Simulation summary

According to PBEsol, PtCuAg [P3m1, trigonal] has a V/N of 14 Å3/atom.

At the PET-OMAD-S (machine-learned potential) level, Ti3HfC2N2 [Pmm2, orthorhombic] shows a V/N of 10 Å3/atom.